With GGA-PBEsol, we obtain for Rh(Ir) in MgIrZn2 (#139) (1 in 9) a density of states within about 0.4 eV of the Fermi level of 0.352 states/eV per atom.
Calculations on neutral B(i) in Hf4Ir3Zn (#139) (32-atom cell) with MGGAC yield a density of states within about 0.4 eV of the Fermi level of 0.507 states/eV per atom.
With HSE06 hybrid DFT, we obtain for BaCuSi (#198) a density of states within about 0.4 eV of the Fermi level of 0.465 states/eV per atom.
Calculations on a neutral Mo-on-Co antisite in MoCoNi2Si5 (I-4m2) (45-atom cell) with r2SCAN meta-GGA yield a density of states within about 0.4 eV of the Fermi level of 0.366 states/eV per atom.
Calculations on Hf(Sc) in ScTiCu4Al2 (#70) (1 in 4) with GGA-PBEsol yield a density of states within about 0.4 eV of the Fermi level of 0.339 states/eV per atom.
With r2SCAN meta-GGA, we obtain for monostrontium ruthenate (#20) a density of states within about 0.4 eV of the Fermi level of 0.576 states/eV per atom.
Calculations on a neutral Sn-on-Co antisite in La5CoSn (P4/mmm) (28-atom cell) with GGA-PBEsol yield a density of states within about 0.4 eV of the Fermi level of 1.062 states/eV per atom.
Calculations on neutral v(V) in CaCo3V4O12 (#204) (40-atom cell) with DFT-LDA yield a density of states within about 0.4 eV of the Fermi level of 0.701 states/eV per atom.
Calculations on LaY3Si4 (Amm2) with HISS+SOC yield a density of states within about 0.4 eV of the Fermi level of 0.473 states/eV per atom and an energy of mixing from LaSi and YSi in the Cmcm structure of 35.76 meV/atom.
Calculations on neutral Ge(As) in BaPd2GeAs (#139) (30-atom cell) with r2SCAN meta-GGA yield a density of states within about 0.4 eV of the Fermi level of 0.432 states/eV per atom.
Calculations on vanadium substituting for Mn in LaYMn4Si4 (#123) (1 in 12) with GGA-PBEsol yield a density of states within about 0.4 eV of the Fermi level of 0.669 states/eV per atom, a spin polarisation near the Fermi level of -7.36 %, a net spin moment of the cell of 17.96 μB and a largest spin moment on one atom of 1.826 μB.
Calculations on neutral Al(Ni) in NiGa2Al (#11) (24-atom cell) with HSE06 hybrid DFT yield a density of states within about 0.4 eV of the Fermi level of 0.256 states/eV per atom.
Calculations on a neutral In vacancy (site 1 of 3) in Au4In3Sn2Sb (P3m1) (30-atom cell) with r2SCAN meta-GGA yield a density of states within about 0.4 eV of the Fermi level of 0.379 states/eV per atom.
Calculations on B(N) (site 2 of 4) in NbW4CN4 (#156) (1 in 16) with HSE06 hybrid DFT yield a density of states within about 0.4 eV of the Fermi level of 0.309 states/eV per atom.
With GGA-PBEsol, we obtain for Pb substituting for Cu in Cu3Sn (P63/mmc) (1 in 18) a density of states within about 0.4 eV of the Fermi level of 0.266 states/eV per atom.
With r2SCAN meta-GGA, we obtain for P(S) in silver(II) sulphate (#2) (1 in 6) a density of states within about 0.4 eV of the Fermi level of 0.296 states/eV per atom.